Calculated properties

With r2SCAN meta-GGA, we obtain for Ba2GaO3Br (space group P4/nmm) (at 9 GPa) a hole effective mass mh* harmonically averaged over directions of 2.107 mₑ.

With r2SCAN meta-GGA, we obtain for orthorhombic ordered In₀.₄Al₀.₆As₀.₈Sb₀.₂ (space group #44) (on the lattice of Ga2Al3As4Sb) (remark: doubtful) a hole effective mass mh* harmonically averaged over directions of 0.376 mₑ.

With SCAN+rVV10, we obtain for monoclinic C₅OsSe₅ (space group #15) a hole effective mass mh* harmonically averaged over directions of 1.074 mₑ.

With GGA-PBEsol, we obtain for Y3Sc3Ga2N8 (space group R3m) a hole effective mass mh* harmonically averaged over directions of 0.581 mₑ.